Simulation summary

Crystal; Symmetry; Case; Method; Result
Al3Sc; Pm-3m; randomly placed Ti atoms on Sc sites, 2.9 per 100 lattice sites, or 12% of the Sc sites; r²SCAN on PBEsol geometries; "estimated relative weight of Sc states in the Fermi-level PDOS 59 %; estimated relative weight of Al states in the Fermi-level PDOS 26 %; estimated relative weight of Ti states in the Fermi-level PDOS 14 %"
Al (aluminium); Fm-3m, No. 225; copper atoms randomly occupying aluminum lattice sites, 25.0 defects per 100 lattice sites; r²SCAN on PBEsol geometries; "estimated relative weight of Al states in the Fermi-level PDOS 51 %; estimated relative weight of Cu states in the Fermi-level PDOS 49 %"
TiSi2 (titanium disilicide); Fddd, No. 70; niobium atoms randomly occupying titanium lattice sites, defect-to-lattice-site ratio 11.9:100, corresponding to 36% of the titanium positions; r²SCAN on PBEsol geometries; "estimated relative weight of Ti states in the Fermi-level PDOS 55 %; estimated relative weight of Si states in the Fermi-level PDOS 18 %; estimated relative weight of Nb states in the Fermi-level PDOS 27 %"
Ru (elemental ruthenium); P63/mmc, No. 194; platinum atoms randomly occupying ruthenium lattice sites, 12.0 defects per 100 lattice sites; r²SCAN on PBEsol geometries; "estimated relative weight of Ru states in the Fermi-level PDOS 91 %; estimated relative weight of Pt states in the Fermi-level PDOS 9 %"
Cu2Al3; P-3m1, No. 164; copper atoms randomly occupying aluminum lattice sites, defect-to-lattice-site ratio 6.0:100, corresponding to 10% of the aluminum positions; r²SCAN on PBEsol geometries; "estimated relative weight of Al states in the Fermi-level PDOS 30 %; estimated relative weight of Cu states in the Fermi-level PDOS 70 %"
Ir (iridium); Fm-3m, No. 225; rhenium atoms randomly occupying iridium lattice sites, 2.9 defects per 100 lattice sites; r²SCAN on PBEsol geometries; "estimated relative weight of Ir states in the Fermi-level PDOS 98 %; estimated relative weight of Re states in the Fermi-level PDOS 2 %"
Mo; Im-3m; randomly placed Ag atoms on Mo sites, 6.0 per 100 lattice sites; r²SCAN on PBEsol geometries; "estimated relative weight of Mo states in the Fermi-level PDOS 97 %; estimated relative weight of Ag states in the Fermi-level PDOS 3 %"